{"formula": "monoclinic W3Se2S3Te", "sg": "Cm", "xc": "MS0", "remark": "doubtful: it includes the strain energy of another functional's geometry", "formation enthalpy [eV/atom]": -0.54}
{"formula": "Y8As3Te4S", "sg": "R-3m", "xc": "TM", "remark": "doubtful: it includes the strain energy of another functional's geometry", "formation enthalpy [eV/atom]": -1.66}